crystal	symmetry	system	theory	remark	result
ZnNbF6	P312	neutral Nb interstitial, 24-atom cell	GGA-PBEsol	-	electronic DOS in a window of about ±0.4 eV centered on the Fermi energy 0.616 states/eV per atom
Zr7C3N4	Cm	Si substituting for C (site 2 of 3), 1 in 9	r²SCAN	-	electronic DOS in a window of about ±0.4 eV centered on the Fermi energy 0.242 states/eV per atom
BiPdYb	F-43m, cubic	neutral point defect Yb_Bi, 24-atom supercell	HSE	-	electronic DOS in a window of about ±0.4 eV centered on the Fermi energy 0.819 states/eV per atom
GaZr5HfSb2	Amm2, orthorhombic	-	GGA-PBEsol	-	electronic DOS in a window of about ±0.4 eV centered on the Fermi energy 0.472 states/eV per atom
In2Sc2LuYO	Cmcm, orthorhombic	-	GGA-PBEsol	doubtful: it relaxed to a cell whose proportions differ from the given one's by over 8%	electronic DOS in a window of about ±0.4 eV centered on the Fermi energy 0.556 states/eV per atom; enthalpy of mixing ΔH_mix from the I4/mmm end members Y2Sc2In2O and Lu2Sc2In2O 1.362 meV per atom
In3Cu8Ag	Cm, monoclinic	-	DFT-LDA	-	electronic DOS in a window of about ±0.4 eV centered on the Fermi energy 0.365 states/eV per atom
gamma′-Ni3Al	Pm-3m	Sb substituting for Al, 1 in 8	optB88-vdW	-	electronic DOS in a window of about ±0.4 eV centered on the Fermi energy 0.924 states/eV per atom; largest on-site spin moment 0.211 μB
Zr2NiCu3Si4	P-4m2	-	HSE12s	-	electronic DOS in a window of about ±0.4 eV centered on the Fermi energy 0.198 states/eV per atom
NiCo2FeB4	Pm, monoclinic	point defect Al_B (site 3 of 4), 1-in-16 replacement	OFR2	-	electronic DOS in a window of about ±0.4 eV centered on the Fermi energy 0.379 states/eV per atom
Y8C3NSe4	R-3m, rhombohedral	-	r²SCAN	-	electronic DOS in a window of about ±0.4 eV centered on the Fermi energy 0.162 states/eV per atom
ZrSnPt3Se10	P3m1	As substituting for Se (site 7 of 10), 1 in 30	rVV10	-	electronic DOS in a window of about ±0.4 eV centered on the Fermi energy 0.237 states/eV per atom
C15 ScIr2	Fd-3m	Hf substituting for Sc, 1 in 8	r²SCAN	doubtful: the average over energy may be far from the value at the Fermi level itself, and can even change the other way	electronic DOS in a window of about ±0.4 eV centered on the Fermi energy 0.738 states/eV per atom
Nb2Hf4C3N3	P2/m, monoclinic	-	rev-vdW-DF2	-	electronic DOS in a window of about ±0.4 eV centered on the Fermi energy 0.279 states/eV per atom
Zr2V3Cr	R-3m	Ti substituting for V, 1 in 12	HSEsol	-	electronic DOS in a window of about ±0.4 eV centered on the Fermi energy 0.762 states/eV per atom
K2PtCl6-type RuK2Br6	-	-	GGA-PBEsol	-	electronic DOS in a window of about ±0.4 eV centered on the Fermi energy 0.473 states/eV per atom; electron spin polarization in an energy window around E_F -68.55 %; largest on-site spin moment 1.323 μB
SnNi2Pu2	P4/mbm, tetragonal	-	HSE	not the ground state; doubtful: it relaxed to a cell whose proportions differ from the given one's by over 8%	electronic DOS in a window of about ±0.4 eV centered on the Fermi energy 0.461 states/eV per atom; electron spin polarization in an energy window around E_F 20.17 %; largest on-site spin moment 4.770 μB
Co2Cu2Al3	Cm	neutral Al-on-Co antisite (13-fold site), 35-atom cell	GGA-PBEsol	-	electronic DOS in a window of about ±0.4 eV centered on the Fermi energy 0.530 states/eV per atom; electron spin polarization in an energy window around E_F -19.02 %; total spin moment per cell 3.818 μB; largest on-site spin moment 0.778 μB
TiZrSeO5	Pm	-	r2SCAN+D3(BJ)	-	electronic DOS in a window of about ±0.4 eV centered on the Fermi energy 0.236 states/eV per atom; electron spin polarization in an energy window around E_F 29.93 %; largest on-site spin moment 0.074 μB
Sn2NbHfS8	P3m1, trigonal	point defect Bi_Sn (site 2 of 2), 1-in-6 replacement	DFT-LDA	-	electronic DOS in a window of about ±0.4 eV centered on the Fermi energy 0.256 states/eV per atom
W3ZrHf2C6	C2/m, monoclinic	-	HSEsol	-	electronic DOS in a window of about ±0.4 eV centered on the Fermi energy 0.226 states/eV per atom
BaPt2Zn4	P42/mnm	Au substituting for Pt, 1 in 8	r²SCAN	-	electronic DOS in a window of about ±0.4 eV centered on the Fermi energy 0.292 states/eV per atom
Sn9Y2Sr	P4/mmm, tetragonal	neutral point defect Va_Sn (site 4 of 4), 24-atom supercell	HSE	-	electronic DOS in a window of about ±0.4 eV centered on the Fermi energy 0.408 states/eV per atom
W3TaS2Se6	Pm, monoclinic	-	HSE06+D3(BJ)	-	electronic DOS in a window of about ±0.4 eV centered on the Fermi energy 0.186 states/eV per atom
Ti2Hf2N3	P-1, triclinic	neutral point defect Hf_Ti, 35-atom supercell	HSE	-	electronic DOS in a window of about ±0.4 eV centered on the Fermi energy 0.324 states/eV per atom
NiCo2VSi5	P3m1, trigonal	point defect Ge_Si (site 1 of 5), 1-in-20 replacement	r2SCAN+rVV10	-	electronic DOS in a window of about ±0.4 eV centered on the Fermi energy 0.261 states/eV per atom
Mn4VTi3	P4/mmm, tetragonal	neutral vanadium antisite on the Ti site (site 1 of 2), 32-atom supercell	r²SCAN	doubtful: the average over energy may be far from the value at the Fermi level itself, and can even change the other way	electronic DOS in a window of about ±0.4 eV centered on the Fermi energy 0.940 states/eV per atom
VSn2TaTe8	P2/m	-	r2SCAN+D3(BJ)	-	electronic DOS in a window of about ±0.4 eV centered on the Fermi energy 0.491 states/eV per atom; electron spin polarization in an energy window around E_F 18.58 %; largest on-site spin moment 1.804 μB
TaSn4Se10	P-3m1	Nb substituting for Sn (site 2 of 2), 1 in 12	r2SCAN+SOC	-	electronic DOS in a window of about ±0.4 eV centered on the Fermi energy 0.213 states/eV per atom
InIr4Se8	F-43m, cubic	-	HSE	-	electronic DOS in a window of about ±0.4 eV centered on the Fermi energy 0.482 states/eV per atom
trivanadium tetrasulfide (V3S4)	P63/m, hexagonal	point defect Cl_S (4-fold site), 1-in-16 replacement	optB88-vdW	-	electronic DOS in a window of about ±0.4 eV centered on the Fermi energy 0.531 states/eV per atom
Zn2Mg2Sr	I4/mmm, tetragonal	neutral point defect Sr_Zn, 25-atom supercell	GGA-PBEsol	-	electronic DOS in a window of about ±0.4 eV centered on the Fermi energy 0.593 states/eV per atom
Sn3Y10As3	P-62m, hexagonal	neutral point defect H_i, 32-atom supercell	r2SCAN+D3(BJ)	-	electronic DOS in a window of about ±0.4 eV centered on the Fermi energy 0.631 states/eV per atom